Computed values

Within r²SCAN, triclinic hafnium tin oxide (Hf15SnO32) (space group P1, No. 1) is found to have a bulk elastic modulus of 204 GPa.
Within r2SCAN+rVV10, trigonal BaGe(PO4)2 (space group P-3, No. 147) is found to have a bulk elastic modulus of 70 GPa.
tetragonal intermetallic Ti5Ni2Zn4 (space group I4/mmm, No. 139) was studied in r²SCAN, where its bulk elastic modulus equals 125 GPa.
hexagonal intermetallic Ca2Mg3Al (space group P6_3/mmc, No. 194) was studied in r2SCAN+rVV10, where its bulk elastic modulus equals 38 GPa.
tetragonal Cu3AsTe4 (space group I-42m, No. 121) was studied in r²SCAN, where its bulk elastic modulus equals 57 GPa.
Within r²SCAN, tetragonal intermetallic ZrCd (space group P4/nmm, No. 129) is found to have a bulk elastic modulus of 87 GPa.
Within r2SCAN+rVV10, monoclinic manganese platinum selenide (MnPt2Se6) (space group C2/m, No. 12) is found to have a bulk elastic modulus of 43 GPa.
rhombohedral gallium titanium nitride (Ga2Ti5N3) (space group R-3m, No. 166) was studied in r²SCAN, where its bulk elastic modulus equals 185 GPa.